First-principles data

Q: What does HSE06 give for neutral O in an interstitial position in Na1 Rh1 S2 (R-3m) (28-atom simulation cell)?
A: The calculated largest energy gap near the Fermi level is 2.201 eV and the calculated HOMO-LUMO energy gap ΔEHL is 2.201 eV.

Q: What does r2SCAN give for Cd incorporated on the Si sublattice in Co2 Si2 Zr1 (I4/mmm) (1 out of 10)?
A: The DOS within ~0.4 eV of EF is 0.520 states/eV per atom.